First-principles data

We ran DFT-PBEsol on cubic gadolinium dodecaboride in Fm-3m and found that its magnetic moment per atom is 0.5 Bohr magnetons per atom.